We ran rev-vdW-DF2 on the band of the symmetric C-H stretch of CH3 bonded to Si (3 modes per cell) at the reacting site before the step O-SiMe3* + AlMe3 → O-AlMe2* + SiMe4 (earlier: SiMe3(NMe2) binds at O-H and loses NMe2 as HNMe2) on α-cristobalite SiO2(101) slab bearing 4.9 single silanols (≡Si-OH) per square nanometer of surface (1.6 nm² cell) (remark: such values missed their lab check in r2SCAN+rVV10) and found that its intensity-weighted average harmonic wavenumber is 2931 cm⁻¹.